DFT results

Calculations on ZnRhBa2 (R3m, #160) with r²SCAN+rVV10 yield a unscreened plasma energy of free electrons of 2.61 eV, a least unscreened plasma energy over polarisations of 2.50 eV, a lowest plasmon of 4.83 eV, a width of clear window above plasmon of 0.00 eV, a sunlight absorbed by an opaque piece of 50 % and a daylight through a 10 nm film of 34 %.

Calculations on RhNi2Ti3 (P4/mmm, #123) with r2SCAN yield a unscreened plasma energy of free electrons of 3.99 eV, a least unscreened plasma energy over polarisations of 1.82 eV, a lowest plasmon of 13.72 eV, a sunlight absorbed by an opaque piece of 43 %, a daylight through a 10 nm film of 35 % and a width of hyperbolic range of 0.00 eV.

With r2SCAN, we obtain for ZnAu2Cu (I4/mmm, #139) a unscreened plasma energy of free electrons of 9.41 eV, a plasmonic quality −ε1/ε2 at 633 nm of 8.0, a sunlight absorbed by an opaque piece of 16 %, a daylight through a 10 nm film of 58 %, a width of hyperbolic range of 0.00 eV and a mean interband ε2 from 800 to 2500 nm of 8.9.

With r2SCAN, we obtain for IrSc2Si (P21/m, #11) a unscreened plasma energy of free electrons of 3.22 eV, a least unscreened plasma energy over polarisations of 2.04 eV, a lowest plasmon of 15.43 eV, a sunlight absorbed by an opaque piece of 48 %, a daylight through a 10 nm film of 29 % and a width of hyperbolic range of 0.00 eV.

Calculations on Pd8Nb2Ge (Immm, #71) with r2SCAN yield a unscreened plasma energy of free electrons of 3.24 eV, a least unscreened plasma energy over polarisations of 1.63 eV, a lowest plasmon of 9.67 eV, a sunlight absorbed by an opaque piece of 42 %, a daylight through a 10 nm film of 13 % and a width of hyperbolic range of 0.00 eV.

With r2SCAN, we obtain for Ni16Nb6Si7 G phase a unscreened plasma energy of free electrons of 1.78 eV, a lowest plasmon of 20.40 eV, a sunlight absorbed by an opaque piece of 42 %, a daylight through a 10 nm film of 19 % and a mean interband ε2 from 800 to 2500 nm of 45.

With r2SCAN, we obtain for Sn2Lu (Cmcm, #63) a unscreened plasma energy of free electrons of 5.44 eV, a least unscreened plasma energy over polarisations of 4.69 eV, a lowest plasmon of 14.43 eV, a plasmonic quality −ε1/ε2 at 633 nm of 0.23, a sunlight absorbed by an opaque piece of 35 % and a daylight through a 10 nm film of 23 %.

Calculations on Ca4YZn5 (P4/mmm) with r2SCAN yield a unscreened plasma energy of free electrons of 5.20 eV, a least unscreened plasma energy over polarisations of 4.70 eV, a lowest plasmon of 11.85 eV, a plasmonic quality −ε1/ε2 at 633 nm of 0.36, a sunlight absorbed by an opaque piece of 35 % and a daylight through a 10 nm film of 37 %.

Calculations on Pt4YLa (F-43m, #216) with r2SCAN yield a unscreened plasma energy of free electrons of 3.01 eV, a lowest plasmon of 12.11 eV, a sunlight absorbed by an opaque piece of 40 %, a daylight through a 10 nm film of 17 % and a mean interband ε2 from 800 to 2500 nm of 47.

Calculations on SrZr2N3 (Immm) with r2SCAN yield a unscreened plasma energy of free electrons of 3.06 eV, a least unscreened plasma energy over polarisations of 2.54 eV, a lowest plasmon of 12.86 eV, a sunlight absorbed by an opaque piece of 70 %, a daylight through a 10 nm film of 69 % and a width of hyperbolic range of 0.00 eV.

Calculations on ZnPdNb (Cmcm, #63) with r2SCAN yield a unscreened plasma energy of free electrons of 5.54 eV, a least unscreened plasma energy over polarisations of 4.35 eV, a lowest plasmon of 13.82 eV, a plasmonic quality −ε1/ε2 at 633 nm of 0.65, a sunlight absorbed by an opaque piece of 34 % and a daylight through a 10 nm film of 25 %.

Calculations on Rh3YSi2 (P6/mmm, #191) with r2SCAN yield a unscreened plasma energy of free electrons of 5.03 eV, a least unscreened plasma energy over polarisations of 2.86 eV, a lowest plasmon of 19.00 eV, a sunlight absorbed by an opaque piece of 38 %, a daylight through a 10 nm film of 27 % and a width of hyperbolic range of 0.00 eV.

Calculations on Ni8MgY3 (R3m, #160) with r2SCAN yield a unscreened plasma energy of free electrons of 2.79 eV, a least unscreened plasma energy over polarisations of 2.72 eV, a lowest plasmon of 11.68 eV, a plasmonic quality −ε1/ε2 at 633 nm of 0.32, a sunlight absorbed by an opaque piece of 38 % and a daylight through a 10 nm film of 25 %.

With r2SCAN, we obtain for Al7Ni2Sc3 (R-3m, #166) a unscreened plasma energy of free electrons of 4.11 eV, a least unscreened plasma energy over polarisations of 2.96 eV, a lowest plasmon of 15.66 eV, a sunlight absorbed by an opaque piece of 43 %, a daylight through a 10 nm film of 21 % and a width of hyperbolic range of 0.00 eV.

With r2SCAN, we obtain for AgCaSr (Pnma, #62) a unscreened plasma energy of free electrons of 3.04 eV, a least unscreened plasma energy over polarisations of 2.69 eV, a lowest plasmon of 4.25 eV, a width of clear window above plasmon of 0.00 eV, a plasmonic quality −ε1/ε2 at 633 nm of 1.5 and a sunlight absorbed by an opaque piece of 29 %.

With r2SCAN, we obtain for SnRh4Sc5 (P4/mmm, #123) a unscreened plasma energy of free electrons of 3.91 eV, a least unscreened plasma energy over polarisations of 3.57 eV, a lowest plasmon of 11.70 eV, a plasmonic quality −ε1/ε2 at 633 nm of 0.24, a sunlight absorbed by an opaque piece of 42 % and a daylight through a 10 nm film of 34 %.

With r2SCAN, we obtain for BeCu12La (Fm-3c, #226) a unscreened plasma energy of free electrons of 4.83 eV, a lowest plasmon of 11.45 eV, a plasmonic quality −ε1/ε2 at 633 nm of 1.1, a sunlight absorbed by an opaque piece of 26 %, a daylight through a 10 nm film of 30 % and a mean interband ε2 from 800 to 2500 nm of 49.

Calculations on InZn3Ag4 (Immm, #71) with r2SCAN yield a unscreened plasma energy of free electrons of 7.36 eV, a least unscreened plasma energy over polarisations of 6.45 eV, a lowest plasmon of 9.49 eV, a plasmonic quality −ε1/ε2 at 633 nm of 0.78, a sunlight absorbed by an opaque piece of 21 % and a daylight through a 10 nm film of 17 %.

Calculations on AmP (Fm-3m, #225) with r2SCAN yield a unscreened plasma energy of free electrons of 3.06 eV, a lowest plasmon of 12.34 eV, a sunlight absorbed by an opaque piece of 63 %, a daylight through a 10 nm film of 51 % and a mean interband ε2 from 800 to 2500 nm of 10.

With r2SCAN, we obtain for Pd3Sc2 (Cmcm, #63) a unscreened plasma energy of free electrons of 4.53 eV, a least unscreened plasma energy over polarisations of 4.20 eV, a lowest plasmon of 10.30 eV, a plasmonic quality −ε1/ε2 at 633 nm of 0.06, a sunlight absorbed by an opaque piece of 44 % and a daylight through a 10 nm film of 45 %.

Calculations on Al2Rh4NiMg (P4/mmm, #123) with r2SCAN yield a unscreened plasma energy of free electrons of 4.24 eV, a least unscreened plasma energy over polarisations of 4.04 eV, a lowest plasmon of 18.91 eV, a plasmonic quality −ε1/ε2 at 633 nm of 0.13, a sunlight absorbed by an opaque piece of 40 % and a daylight through a 10 nm film of 20 %.

Calculations on UHg3F6 (P-31m, #162) with r²SCAN+rVV10 yield a unscreened plasma energy of free electrons of 5.62 eV, a least unscreened plasma energy over polarisations of 0.04 eV, a lowest plasmon of 3.83 eV, a width of clear window above plasmon of 1.61 eV, a plasmonic quality −ε1/ε2 at 633 nm of 4.7 and a sunlight absorbed by an opaque piece of 36 %.

Calculations on antiperovskite SnCo3C with r2SCAN yield a unscreened plasma energy of free electrons of 2.69 eV, a lowest plasmon of 16.41 eV, a sunlight absorbed by an opaque piece of 53 %, a daylight through a 10 nm film of 29 % and a mean interband ε2 from 800 to 2500 nm of 25.

With r2SCAN, we obtain for Sn4Au3IrSr2 (P-4m2, #115) a unscreened plasma energy of free electrons of 4.89 eV, a least unscreened plasma energy over polarisations of 2.94 eV, a lowest plasmon of 12.45 eV, a plasmonic quality −ε1/ε2 at 633 nm of 0.59, a sunlight absorbed by an opaque piece of 37 % and a daylight through a 10 nm film of 39 %.